Calculated properties

- Al3B2P5 in Imm2, orthorhombic: PBEsol average volume per atom 16.5 Å³/atom
- Ti2Ru in I4/mmm, tetragonal, Mo replacing Ti, site fraction 1/18: r2SCAN substitutional energy 0.28 eV
- MgHg3Se2Te2 in Pmm2, orthorhombic, neutral Cu interstitial, relative to the pure elements, supercell of 32 atoms: PET-OMAD-S (machine-learned potential) formation energy 0.84 eV
- NpS2 in P4/nmm, tetragonal, Sb replacing S (5-fold site), 12.5% Sb doping: PBEsol a-axis lattice constant 4.007 Å, c-axis lattice parameter 7.368 Å, ⟨dNN⟩ (dopant site, 5-fold coordination) 2.965 Å, volume change per atom 6.684 %
- Hf2TaS4Se2 in P3m1, trigonal, neutral S vacancy (site 2 of 4), relative to the pure elements, supercell of 36 atoms: PET-OMAD-S (machine-learned potential) (remark: doubtful: it includes the strain energy of another functional's geometry) formation energy 2.85 eV
- (110)-oriented ScZrRuGa surface in P4mm, tetragonal, 4.6-Å-thick slab: PBEsol theoretical energy band gap 0.00 eV
- (010)-oriented FeCo5Al6 surface in Cmmm, orthorhombic, 18.0-Å-thick slab: LDA WF 5.07 eV
- (11-20)-oriented CoNi2Cu5 surface in R3m, rhombohedral, 3.7-Å-thick slab: r2SCAN (remark: doubtful) density of states N(E) averaged over approximately EF ± 0.2 eV 0.488 states/eV per atom
- LiVOsSn in F-43m, cubic: M08-SO theoretical energy band gap 3.28 eV
- RuIr3Co in C2/m: HSE06 density of states N(E) averaged over approximately EF ± 0.2 eV 0.610 states/eV per atom, spin polarization near the Fermi level -2.33 %, largest atomic spin magnetic moment 2.320 μB
- SrCu2AsSb in P4/nmm, tetragonal, Sn replacing Sb, site fraction 1/8: PBEsol density of states N(E) averaged over approximately EF ± 0.4 eV 0.341 states/eV per atom
- YAgZrS4 in Imma, orthorhombic, Br replacing S (next to 1 Ag, 2 Y and 1 Zr), site fraction 1/16: r2SCAN+D3(BJ)-ATM substitutional energy 0.14 eV